DFT results

crystal  case  theory  remark  nuclear quadrupole coupling constant of ¹¹B [MHz]  EFG asymmetry parameter η  Voronoi atomic spin population ρ [electrons]  atomic p spin population ρ_p (PAW sphere) [electrons]
h-BN  C–vacancy defect pair (C_N–V_B), at the measured lattice, charge -1, spin 1/2, about C1 symmetry, nucleus: B with 3 N at 1.46 to 1.59 Å, 3.06 Å from the atom with the most spin  hybrid DFT (HSE06)  a lower, rearranged state exists  3.21  0.27  0.018  0.007